Simulation summary

We ran HSE06 + spin-orbit coupling on electrons as charge carriers in TiRhAs (space group Pnma, orthorhombic) and found that its Seebeck coefficient at 300 K (doping 1e+18 per cm³) is 22 μV/K, its Seebeck coefficient at 300 K (doping 1e+19 per cm³) is 17 μV/K, its Seebeck coefficient at 300 K (doping 1e+20 per cm³) is -30 μV/K and its Seebeck coefficient at 300 K (doping 1e+21 per cm³) is -20 μV/K. When holes in AgZn2GaSe4 (space group I-42m, tetragonal) is calculated with HSE06 + spin-orbit coupling, the Seebeck coefficient at 300 K (doping 1e+18 per cm³) is 501 μV/K, the Seebeck coefficient at 300 K (doping 1e+19 per cm³) is 309 μV/K, the Seebeck coefficient at 300 K (doping 1e+20 per cm³) is 144 μV/K and the Seebeck coefficient at 300 K (doping 1e+21 per cm³) is 54 μV/K.